DFT results

Mg3Hg2ZnSe6 (magnesium mercury zinc selenide) [P3m1] | PBEsol | atomic volume: 26 Å³/atom
Ba6SrCa2Zn3 intermetallic [Cmm2], +3% biaxial strain in (001), no Poisson relaxation | PBEsol (remark: without LO-TO splitting) | highest Γ-point phonon frequency: 138 cm^-1
MnAlSi (manganese aluminum silicide) [I4/mmm] | HSE06 (remark: without LO-TO splitting) | highest Γ-point phonon frequency: 517 cm^-1
Hg3CdS2Se2 [Cmm2] | B1WC (remark: doubtful: the run may have ended in a false, metastable or unconverged electronic or spin state) | theoretical VBM–CBM gap: 0.2 eV